When elemental selenium (P42/mnm, #136) (at 4 GPa) is calculated with r²SCAN+D3(BJ), the ρ_calc is 5.828 g/cm^3, the nearest-neighbor distance averaged over all atoms is 2.260 Å and the average distance from the Se site to its first coordination shell is 2.260 Å. Experiment gives Se (hexagonal-rhombohedral, gray, P3121) at ambient pressure a density of 4.8 g/cm³.
When Cu3In2Ag (Amm2, #38) is calculated with r2SCAN, the ρ_calc is 9.203 g/cm^3, the nearest-neighbor distance averaged over all atoms is 2.673 Å, the lattice parameter along the a axis is 4.601 Å, the unit cell dimension b is 4.627 Å, the unit-cell parameter c is 8.952 Å and the Ag-site bond length averaged over the 8 nearest neighbours is 2.735 Å.
When Hf2Ta3As4 (Cm, #8) is calculated with r2SCAN, the ρ_calc is 11.20 g/cm^3, the nearest-neighbor distance averaged over all atoms is 2.651 Å, the lattice parameter along the a axis is 13.94 Å, the unit cell dimension b is 3.530 Å, the unit-cell parameter c is 9.724 Å and the lattice angle β of the conventional cell is 132.0 degrees.
When MoMnFeZn (F-43m) (-4.5% biaxial strain in the (001) plane) is calculated with PBEsol, the ρ_calc is 9.177 g/cm^3, the nearest-neighbor distance averaged over all atoms is 2.533 Å, the smallest first-neighbour distance of manganese is 2.533 Å, the longest Mn bond length in the first coordination shell is 2.533 Å and the (001) out-of-plane strain is 11.30 %.
When Hf2BiN (R3m, #160) is calculated with r2SCAN, the ρ_calc is 13.78 g/cm^3, the nearest-neighbor distance averaged over all atoms is 2.460 Å, the lattice parameter along the a axis is 3.470 Å, the unit-cell parameter c is 20.11 Å and the Bi-site bond length averaged over the 12 nearest neighbours is 3.234 Å.
We ran r2SCAN on Mg3InSn4 (Pmmm) and found that its ρ_calc is 5.677 g/cm^3, its nearest-neighbor distance averaged over all atoms is 3.138 Å, its lattice parameter along the a axis is 4.330 Å, its unit cell dimension b is 4.543 Å, its unit-cell parameter c is 9.854 Å and its In-site bond length averaged over the 12 nearest neighbours is 3.289 Å.
We ran HSE06 on Cs5AuAsP (R-3m, #166) (R-3m order with 0% unlike pairs) and found that its ρ_calc is 5.057 g/cm^3, its nearest-neighbor distance averaged over all atoms is 3.240 Å, its lattice parameter along the a axis is 6.231 Å and its unit-cell parameter c is 56.69 Å.
When TiRu3 (Imm2, #44) is calculated with r2SCAN, the ρ_calc is 10.39 g/cm^3, the nearest-neighbor distance averaged over all atoms is 2.648 Å, the lattice parameter along the a axis is 2.764 Å, the unit cell dimension b is 8.684 Å, the unit-cell parameter c is 4.673 Å and the Ti-site bond length averaged over the 12 nearest neighbours is 2.711 Å.
When Ca3YNP2 (Immm, #71) is calculated with r2SCAN, the ρ_calc is 3.036 g/cm^3, the nearest-neighbor distance averaged over all atoms is 2.535 Å, the lattice parameter along the a axis is 4.564 Å, the unit cell dimension b is 4.596 Å, the unit-cell parameter c is 14.87 Å and the Y-site bond length averaged over the 2 nearest neighbours is 2.298 Å.
We ran PBEsol on FeCo2Al (P4/mmm, #123) and found that its ρ_calc is 7.497 g/cm^3, its nearest-neighbor distance averaged over all atoms is 2.435 Å, its lattice parameter along the a axis is 3.942 Å, its unit-cell parameter c is 2.860 Å and its Al-site bond length averaged over the 14 nearest neighbours is 2.597 Å.
When Ag7Si2 (P-3m1, #164) is calculated with PBEsol, the ρ_calc is 9.189 g/cm^3, the nearest-neighbor distance averaged over all atoms is 2.670 Å, the lattice parameter along the a axis is 4.506 Å, the unit-cell parameter c is 8.337 Å and the average distance from the Ag site to its first coordination shell is 2.949 Å.
We ran r2SCAN on Co5NiSn6 (Cmmm) and found that its ρ_calc is 9.574 g/cm^3, its nearest-neighbor distance averaged over all atoms is 2.695 Å, its lattice parameter along the a axis is 4.440 Å, its unit cell dimension b is 13.37 Å, its unit-cell parameter c is 6.225 Å and its Sn-site bond length averaged over the 8 nearest neighbours is 2.715 Å.
We ran r2SCAN on La4Zr3TiBi2Sb2 (C2) and found that its ρ_calc is 7.427 g/cm^3, its nearest-neighbor distance averaged over all atoms is 3.117 Å, its lattice parameter along the a axis is 6.284 Å, its unit cell dimension b is 17.43 Å, its unit-cell parameter c is 6.280 Å and its lattice angle β of the conventional cell is 90.62 degrees.
We ran HSE06 on CdAl2O4 (P-42m) and found that its ρ_calc is 4.149 g/cm^3, its nearest-neighbor distance averaged over all atoms is 1.835 Å, its lattice parameter along the a axis is 4.227 Å, its unit-cell parameter c is 5.161 Å and its Al-site bond length averaged over the 4 nearest neighbours is 1.774 Å.
When silicon(IV) sulfide (P42/nmc, #137) is calculated with rVV10, the ρ_calc is 2.403 g/cm^3, the nearest-neighbor distance averaged over all atoms is 2.175 Å, the lattice parameter along the a axis is 3.399 Å, the unit-cell parameter c is 11.03 Å and the Si-site bond length averaged over the 4 nearest neighbours is 2.175 Å. In the lab, SiS2 (orthorhombic, Ibam) shows a density of 2.02 g/cm³.
We ran r2SCAN on Cd2Ga3AlIn2 (C2/m, #12) and found that its ρ_calc is 6.850 g/cm^3, its nearest-neighbor distance averaged over all atoms is 2.939 Å and its Cd-site bond length averaged over the 12 nearest neighbours is 3.178 Å.
We ran r²SCAN+D3(BJ) on Y2OS2 (P4/nmm) and found that its ρ_calc is 4.213 g/cm^3, its nearest-neighbor distance averaged over all atoms is 2.436 Å, its lattice parameter along the a axis is 3.847 Å, its unit-cell parameter c is 13.73 Å and its average distance from the Y site to its first coordination shell is 2.494 Å.
We ran r2SCAN on Co8Fe4GaSi3 (Pm-3m, #221) and found that its ρ_calc is 7.957 g/cm^3, its nearest-neighbor distance averaged over all atoms is 2.415 Å, its lattice parameter along the a axis is 5.616 Å and its Ga-site bond length averaged over the 8 nearest neighbours is 2.466 Å.
We ran PBEsol on Ni2PdIn2 (P3m1) and found that its ρ_calc is 9.332 g/cm^3, its nearest-neighbor distance averaged over all atoms is 2.532 Å, its lattice parameter along the a axis is 4.230 Å, its unit-cell parameter c is 5.206 Å and its Pd-site bond length averaged over the 11 nearest neighbours is 2.768 Å.
We ran r2SCAN on CrRuFeGa (F-43m, #216) and found that its ρ_calc is 9.120 g/cm^3, its nearest-neighbor distance averaged over all atoms is 2.545 Å, its lattice parameter along the a axis is 5.876 Å and its Ga-site bond length averaged over the 8 nearest neighbours is 2.545 Å.
We ran PBEsol on Na2MnF6 (P-31m, #162) and found that its ρ_calc is 3.169 g/cm^3, its nearest-neighbor distance averaged over all atoms is 1.923 Å, its lattice parameter along the a axis is 5.351 Å, its unit-cell parameter c is 4.542 Å and its Na-site bond length averaged over the 6 nearest neighbours is 2.307 Å.
We ran r2SCAN on Cu3BiTe4 (P-43m, #215) and found that its ρ_calc is 6.585 g/cm^3, its nearest-neighbor distance averaged over all atoms is 2.617 Å, its lattice parameter along the a axis is 6.122 Å and its Te-site bond length averaged over the 3 nearest neighbours is 2.572 Å.
We ran PBEsol on Mn2Rh3P (P-3m1, #164) and found that its ρ_calc is 9.505 g/cm^3, its nearest-neighbor distance averaged over all atoms is 2.543 Å, its lattice parameter along the a axis is 4.185 Å, its unit-cell parameter c is 5.179 Å and its P-site bond length averaged over the 8 nearest neighbours is 2.551 Å.
We ran r2SCAN on Ag4IrNiAl6 (P4mm) and found that its ρ_calc is 7.727 g/cm^3, its nearest-neighbor distance averaged over all atoms is 2.681 Å, its lattice parameter along the a axis is 2.882 Å, its unit-cell parameter c is 21.84 Å and its average distance from the Ag site to its first coordination shell is 2.914 Å.
When Bi2PS (R-3m, #166) is calculated with r2SCAN, the ρ_calc is 7.983 g/cm^3, the nearest-neighbor distance averaged over all atoms is 2.912 Å, the lattice parameter along the a axis is 3.963 Å, the unit-cell parameter c is 22.07 Å and the P-site bond length averaged over the 6 nearest neighbours is 2.888 Å.
We ran r2SCAN on GeSb2S4 (I-4m2, #119) and found that its ρ_calc is 4.583 g/cm^3, its nearest-neighbor distance averaged over all atoms is 2.702 Å, its lattice parameter along the a axis is 5.457 Å, its unit-cell parameter c is 10.81 Å and its Sb-site bond length averaged over the 6 nearest neighbours is 2.724 Å.
We ran r2SCAN on La2P (I4/mmm, #139) and found that its ρ_calc is 6.236 g/cm^3, its nearest-neighbor distance averaged over all atoms is 3.107 Å, its lattice parameter along the a axis is 4.392 Å, its unit-cell parameter c is 17.05 Å and its P-site bond length averaged over the 9 nearest neighbours is 3.189 Å.
When Eu2STe (P4/mmm, #123) is calculated with PBEsol, the ρ_calc is 6.813 g/cm^3, the nearest-neighbor distance averaged over all atoms is 3.043 Å, the lattice parameter along the a axis is 4.304 Å, the unit-cell parameter c is 6.099 Å and the Eu-site bond length averaged over the 6 nearest neighbours is 3.045 Å.
We ran PBEsol on HfZr2VS8 (C222) and found that its ρ_calc is 4.329 g/cm^3, its nearest-neighbor distance averaged over all atoms is 2.425 Å, its lattice parameter along the a axis is 6.993 Å, its unit cell dimension b is 10.48 Å, its unit-cell parameter c is 6.998 Å and its V-site bond length averaged over the 6 nearest neighbours is 2.390 Å.
We ran PBEsol on Pb2VO4 (I4/mmm) and found that its ρ_calc is 9.436 g/cm^3, its nearest-neighbor distance averaged over all atoms is 2.109 Å, its lattice parameter along the a axis is 3.788 Å, its unit-cell parameter c is 12.98 Å and its Pb-site bond length averaged over the 9 nearest neighbours is 2.682 Å.
When Mn3Ir13 (Amm2, #38) is calculated with r2SCAN (remark: not the ground state), the ρ_calc is 19.65 g/cm^3, the nearest-neighbor distance averaged over all atoms is 2.683 Å, the lattice parameter along the a axis is 7.688 Å, the unit cell dimension b is 7.624 Å, the unit-cell parameter c is 7.679 Å and the Mn-site bond length averaged over the 12 nearest neighbours is 2.715 Å.
When MnPd2Ni6 (C2/m) is calculated with PBEsol, the ρ_calc is 9.818 g/cm^3, the nearest-neighbor distance averaged over all atoms is 2.468 Å, the lattice parameter along the a axis is 10.81 Å, the unit cell dimension b is 3.566 Å, the unit-cell parameter c is 5.727 Å and the lattice angle β of the conventional cell is 108.2 degrees.